PBEsol gives a substitutional Si impurity at the As site (site 1 of 2) in As₃BiGa₄ (Pmm2, #25) (16.7% Si substitution) a density of states within about 0.4 eV of the Fermi level of 0.154 states/eV per atom.

PBE predicts that a neutral Bi-on-Cu antisite in BiCu (P63/mmc) (32-atom cell) has a density of states within about 0.4 eV of the Fermi level of 0.449 states/eV per atom.

RPBE+D3 predicts that hcp Cd (P63/mmc) has a density of states within about 0.4 eV of the Fermi level of 0.236 states/eV per atom.

PBEsol predicts that the As₂CoNi (001) surface (Pnnm, #58) (7.2 Å thick film) has a density of states within about 0.4 eV of the Fermi level of 0.667 states/eV per atom.

PBEsol predicts that HfN₃Ti₂ (R32, #155) has a density of states within about 0.4 eV of the Fermi level of 0.678 states/eV per atom, a spin polarisation near the Fermi level of 1.45 %, a largest spin moment on one atom of 0.023 μB and an energy of mixing from TiN and HfN in the P-6m2 structure of 9.757 meV/atom.

PBE+D3 gives Tl substituting for In (site 2 of 2) in KNa3In2Al2 (P-4m2) (1 in 8) a density of states within about 0.4 eV of the Fermi level of 0.226 states/eV per atom.

GFN1-xTB (tight binding) predicts that Bi substituting for Mo (site 1 of 3) in NbMo3S8 (Pmm2) (1 in 6) (remark: doubtful: it relaxed to a cell whose proportions differ from the given one's by over 8%) has a density of states within about 0.4 eV of the Fermi level of 0.523 states/eV per atom.

r²SCAN predicts that a substitutional Ir impurity at the Co site (next to 3 Co, 5 Fe and 4 Mn) in Co₂Fe₂Mn (Imm2, #44) (1 in every 14 substituted) has a density of states within about 0.4 eV of the Fermi level of 0.983 states/eV per atom, a spin polarisation near the Fermi level of -40.16 %, a net spin moment of the cell of 80.9 μB and a largest spin moment on one atom of 3.015 μB.

PBE predicts that C₂TaW (Pmm2, #25) has a density of states within about 0.4 eV of the Fermi level of 0.556 states/eV per atom.

PBEsol gives a neutral N monovacancy (next to 2 Hf, 3 Ti and 1 Zr) in HfN₄Ti₂Zr (C2/m, #12) (supercell of 32 atoms) a density of states within about 0.4 eV of the Fermi level of 0.390 states/eV per atom.

PBEsol predicts that a neutral Ta monovacancy (site 3 of 3) in AlC₄SiTa₆ (P-6m2, #187) (supercell of 48 atoms) has a density of states within about 0.4 eV of the Fermi level of 0.317 states/eV per atom.

PBEsol gives a neutral Ni monovacancy in In₃Ni₂ (P-3m1, #164) (supercell of 30 atoms) a density of states within about 0.4 eV of the Fermi level of 0.364 states/eV per atom.

LDA gives a neutral Hf vacancy in ZrHfN2 (P4/mmm) (32-atom cell) a density of states within about 0.4 eV of the Fermi level of 0.295 states/eV per atom.

r²SCAN predicts that a neutral Si vacancy (site 8 of 8) in HfTi7Si8 (Pm) (32-atom cell) has a density of states within about 0.4 eV of the Fermi level of 0.492 states/eV per atom.

r2SCAN+rVV10 gives epsilon-titanium(II) oxide a density of states within about 0.4 eV of the Fermi level of 0.162 states/eV per atom.

PBEsol gives a substitutional Al impurity at the Si site (5-fold site) in IrLaSi₃ (I4mm, #107) (3.7% Al substitution) a density of states within about 0.4 eV of the Fermi level of 0.323 states/eV per atom.

PBEsol predicts that CN₂Zr₃ (P-3m1, #164) has a density of states within about 0.4 eV of the Fermi level of 0.304 states/eV per atom.

r²SCAN predicts that Bi₃PSb₄Sr₄ (I4mm, #107) has a density of states within about 0.4 eV of the Fermi level of 0.312 states/eV per atom.

PBEsol gives a substitutional Tl impurity at the Sn site in Ge₅Si₂Sn (P3m1, #156) (1 in every 4 substituted) a density of states within about 0.4 eV of the Fermi level of 0.108 states/eV per atom.

rSCAN gives Al₂Co (P-3m1, #164) a density of states within about 0.4 eV of the Fermi level of 0.475 states/eV per atom, a spin polarisation near the Fermi level of -25.30 % and a largest spin moment on one atom of 0.947 μB.

revTPSS predicts that a substitutional I impurity at the Te site (next to 3 W) in Se₂TaTe₂W (P3m1, #156) (25% I substitution) has a density of states within about 0.4 eV of the Fermi level of 0.632 states/eV per atom.

RPBE+D3 predicts that a neutral H interstitial in SnSTe (P3m1) (24-atom cell) has a density of states within about 0.4 eV of the Fermi level of 0.424 states/eV per atom.

r²SCAN predicts that a neutral vacancy (site 2 of 2) in R8 germanium (R-3, #148) (supercell of 32 atoms) has a density of states within about 0.4 eV of the Fermi level of 0.195 states/eV per atom.

PBE+D3 predicts that GeSiSn₂ (P3m1, #156) has a density of states within about 0.4 eV of the Fermi level of 0.128 states/eV per atom.

PBEsol gives a neutral C monovacancy (site 1 of 3) in C₅Ti₈ (R-3m, #166) (supercell of 26 atoms) a density of states within about 0.4 eV of the Fermi level of 0.617 states/eV per atom.

PBE gives a substitutional Nb impurity at the Hf site in FeB-type hafnium monosilicide (Pnma, #62) (1 in every 16 substituted) a density of states within about 0.4 eV of the Fermi level of 0.299 states/eV per atom.

LDA gives a neutral Ge monovacancy (next to 4 Pd, 2 Pt and 2 Si) in GePdPtSi (Pm, #6) (supercell of 32 atoms) a density of states within about 0.4 eV of the Fermi level of 0.252 states/eV per atom.

PBE predicts that a neutral Cl monovacancy (site 2 of 4) in Cl₁₂FeRb₄Sb (P4/mmm, #123) (supercell of 36 atoms) has a density of states within about 0.4 eV of the Fermi level of 0.240 states/eV per atom, a net spin moment of the cell of 9.005 μB and a largest spin moment on one atom of 3.746 μB.

rev-vdW-DF2 gives neutral antisite Ge on the Sn sublattice (next to 4 Ge) in Ge₂SiSn (P3m1, #156) (supercell of 32 atoms) a density of states within about 0.4 eV of the Fermi level of 0.103 states/eV per atom.

PW91 gives a neutral Hf monovacancy in CrHfN₃Nb (P3m1, #156) (supercell of 24 atoms) (remark: doubtful: the cells may differ in a second way, such as a distortion that only some of them made, so their differences needn't come from the stated change) a density of states within about 0.4 eV of the Fermi level of 0.287 states/eV per atom, a spin polarisation near the Fermi level of 1.88 %, a net spin moment of the cell of 10.08 μB and a largest spin moment on one atom of 2.562 μB.

PBEsol predicts that a neutral Al monovacancy (12-fold site) in AgAl₃Cu (P3m1, #156) (supercell of 30 atoms) has a density of states within about 0.4 eV of the Fermi level of 0.290 states/eV per atom.

PBE gives a substitutional Ga impurity at the Si site in A15 trichromium silicide (25% Ga substitution) a density of states within about 0.4 eV of the Fermi level of 0.710 states/eV per atom.